Calculations on a 5-layer MoSe2 film with stacking AbA BcB CaC BcB AbA, lettered from the bottom (sites labeled bottom to top, uppercase for anions and lowercase for cations) with LDA (remark: not checked against measurements) yield a mean electrostatic potential at the atomic positions in layer 2 referenced to that in layer 1 (bottom layer counted first) of -53.8 mV, a mean electrostatic potential at the atomic positions in layer 3 referenced to that in layer 2 (bottom layer counted first) of -64.8 mV, a mean electrostatic potential at the atomic positions in layer 4 referenced to that in layer 3 (bottom layer counted first) of 64.8 mV and a mean electrostatic potential at the atomic positions in layer 5 referenced to that in layer 4 (bottom layer counted first) of 53.8 mV.